Calculated properties

- CsRbPuBr6 (space group P-31c): r2SCAN+rVV10 net magnetic moment 0.44 μB/atom
- Cs₂AgYbBr₆ (space group #225): r2SCAN+rVV10 net magnetic moment 0.00 μB/atom